Computed values

Calculations on CsKBaCdBi2 (Pmc21) with r²SCAN+rVV10 yield a number of electrons in occupied 4d states per Cd atom of 10, a barycentre of the filled part of the Cd 4d band referenced to the Fermi energy of -8.69 eV, a number of electrons in occupied 6s states per Bi atom of 1.8, a barycentre of the filled part of the Bi 6s band referenced to the Fermi energy of -9.99 eV, a number of electrons in occupied 6p states per Bi atom of 4.7 and a barycentre of the filled part of the Bi 6p band referenced to the Fermi energy of -1.20 eV.
With DFT (r2SCAN), we obtain for CoCu2Al3 (P4/mmm) a number of electrons in occupied 3d states per Co atom of 8.1, a barycentre of the filled part of the Co 3d band referenced to the Fermi energy of -2.21 eV, a number of electrons in occupied 3d states per Cu atom of 9.7, a barycentre of the filled part of the Cu 3d band referenced to the Fermi energy of -4.39 eV, a number of electrons in occupied 3p states per Al atom of 2.5 and a barycentre of the filled part of the Al 3p band referenced to the Fermi energy of -4.65 eV.
Calculations on Sr2NpPuO6 (P21/c) with r²SCAN+U yield a number of electrons in occupied 6d states per Np atom of 1.5, a normalized first moment of the occupied Np 6d projected density of states about the VBM of -4.02 eV, a number of electrons in occupied 5f states per Np atom of 3.8, a normalized first moment of the occupied Np 5f projected density of states about the VBM of -1.01 eV, a number of electrons in occupied 6d states per Pu atom of 1.5 and a normalized first moment of the occupied Pu 6d projected density of states about the VBM of -4.01 eV.
With r²SCAN+rVV10, we obtain for C28H28CuN2O8 (P-1) a number of electrons in occupied 2p states per N atom of 3.2, a normalized first moment of the occupied N 2p projected density of states about the VBM of -5.22 eV, a number of electrons in occupied 1s states per H atom of 0.6, a normalized first moment of the occupied H 1s projected density of states about the VBM of -6.08 eV, a number of electrons in occupied 3d states per Cu atom of 9.3 and a normalized first moment of the occupied Cu 3d projected density of states about the VBM of -2.45 eV.
Calculations on Al2IrMg (Cmcm) with DFT (r2SCAN) yield a number of electrons in occupied 5d states per Ir atom of 8.4, a barycentre of the filled part of the Ir 5d band referenced to the Fermi energy of -3.09 eV, a number of electrons in occupied 3p states per Al atom of 2.4 and a barycentre of the filled part of the Al 3p band referenced to the Fermi energy of -3.61 eV.
With DFT (r2SCAN), we obtain for Pd3Rh2Ti3 (P-62m) a number of electrons in occupied 3d states per Ti atom of 2.7, a barycentre of the filled part of the Ti 3d band referenced to the Fermi energy of -2.37 eV, a number of electrons in occupied 4d states per Rh atom of 8.3, a barycentre of the filled part of the Rh 4d band referenced to the Fermi energy of -3.22 eV, a number of electrons in occupied 4d states per Pd atom of 9.3 and a barycentre of the filled part of the Pd 4d band referenced to the Fermi energy of -3.18 eV.
With DFT (r2SCAN), we obtain for Zn3CuTi4 (P4/mmm) a number of electrons in occupied 3d states per Ti atom of 3.1, a barycentre of the filled part of the Ti 3d band referenced to the Fermi energy of -1.44 eV, a number of electrons in occupied 3d states per Cu atom of 9.7, a barycentre of the filled part of the Cu 3d band referenced to the Fermi energy of -3.27 eV, a number of electrons in occupied 3d states per Zn atom of 9.9 and a barycentre of the filled part of the Zn 3d band referenced to the Fermi energy of -7.20 eV.
Calculations on Ti3Rh2Ga3 (P-62m) with DFT (r2SCAN) yield a number of electrons in occupied 4p states per Ga atom of 2.3 and a barycentre of the filled part of the Ga 4p band referenced to the Fermi energy of -3.23 eV.